Calculated properties

crystal; symmetry; case; method; calculated bandgap [eV]
PbCa3F8; No. 221; -; r2SCAN meta-GGA; 5.50
ZrTi2Te6; P-31m; -; HISS; 0.00
MoTi2Ta2P5; No. 187; -; HSE06 hybrid DFT; 0.00
Ga2GeSe; I-42d; -; DD-r²SCANH; 1.21
Ga2Zn3Se6; No. 146; -1% axial strain in the [0001] direction; DD-r²SCANH; 2.62
MgZnCuInS4; I-4; +2.25% shear strain between [001] and [110]; revPBE0; 2.97
Al6P3AsSb2; No. 156; -; HSE06 hybrid DFT; 0.79
SrYAuSTe2; Cmcm; -; r2SCAN meta-GGA; 1.07
InZr2N; No. 194; -1.5% biaxial strain parallel to (0001); r2SCAN meta-GGA; 0.00
YNiB2; Amm2; on the lattice of YNiC2; r2SCAN meta-GGA; 0.00
Hg2Mg2SeTe3; No. 115; -; r2SCAN meta-GGA; 0.88
InZnCuTi; No. 216; -; HSE06 hybrid DFT; 0.00
NiRuCa2Ge2; No. 115; -; MS-B86bl; 0.00
CoNiB2; Amm2; at 4 GPa; HSE06 hybrid DFT; 0.00
Zr2La2O5Te2; No. 139; external pressure of 6 GPa; r²SCANh+SOC; 1.33
Cd3Sn3S4Se2; P3m1; on the lattice of Pb3Sn3S4Se2; HSE12s; 0.79